Simulation summary

Calculations on C12H10CuIN6 [P-1] with r2SCAN+rVV10 shifted to the HSE06 gap yield a calculated E_onset − E_g of 0.06 eV, a threshold energy for direct absorption of 10 per micrometer of 3.34 eV, an α_dir(589 nm) of 0.00 per μm and a limiting efficiency of a 0.5-micrometre-thick solar cell based on the direct absorption spectrum of 14.8 %. With r2SCAN shifted to the HSE06 gap, we obtain for Li₄Ca₂ThAs₄ [Immm] a calculated E_onset − E_g of 0.40 eV, a threshold energy for direct absorption of 10 per micrometer of 2.10 eV, an α_dir(589 nm) of 10 per μm and a limiting efficiency of a 0.5-micrometre-thick solar cell based on the direct absorption spectrum of 14.1 %. Calculations on BaAuScSe2S [Cmcm] with r2SCAN shifted to the HSE06 gap yield a calculated E_onset − E_g of 0.30 eV, a threshold energy for direct absorption of 10 per micrometer of 2.95 eV, an α_dir(589 nm) of 1.3 per μm and a limiting efficiency of a 0.5-micrometre-thick solar cell based on the direct absorption spectrum of 17.6 %. With r2SCAN shifted to the HSE06 gap, we obtain for Y₃In₅S₁₂ [P2₁/m] a calculated E_onset − E_g of 0.11 eV, a threshold energy for direct absorption of 10 per micrometer of 3.07 eV, an α_dir(589 nm) of 0.00 per μm and a limiting efficiency of a 0.5-micrometre-thick solar cell based on the direct absorption spectrum of 10.5 %.